DFT results

GaAlSb2 (P-4m2), substitutional N impurity at the Sb site, an ordered alloy
functional: DD-RSH-CAM
nearest-neighbour N–Al distance, charge state -1: 1.95 Å
displacement of N from the lattice site in charge state -1: 0.11 Å
nearest-neighbour N–Al distance, charge state -2: 1.83 Å
displacement of N from the lattice site in charge state -2: 0.80 Å